crystal; case; method; remark; Zr 3d XPS binding energy difference (solid vs. Fermi level minus gas-phase ZrF₄ vs. vacuum level) [eV]
orthorhombic-phase Hf₀.₅Zr₀.₅O₂ layer contacted on both sides by W(001), with oxygen added at 6.0 atoms nm⁻²; "Zr atom (bonded to 6 O at 2.04 to 2.25 Å; 3.4 Å from the defect's centre; 3.1 Å into the orthorhombic Hf0.5Zr0.5O2 from the electrode's outer plane that the polarization points towards) at C on O's site (in the electrode's outer plane that the polarization points towards) in a stack"; LAK ΔSCF on r²SCAN geometries; "atoms' shifts narrowly missed their lab check; one small model of the interface; the stack has a lower, rebuilt form; atoms move off their sites; a final state screened by an electron from the metal, up to 1 eV under the poorly screened one; the oxide's binding energies are probably too high"; -9.18